Computed values

Th3Sb4 (I-43d), neutral Sb vacancy, 28-atom cell by HSE -> calculated widest gap near the Fermi level 0.308 eV, calculated gap between filled and empty levels 0.000 eV
scheelite-type O4SiZr by HSE -> calculated widest gap near the Fermi level 6.000 eV, calculated gap between filled and empty levels 6.000 eV; vs experiment: O4SiZr (amorphous): band gap 6.0 eV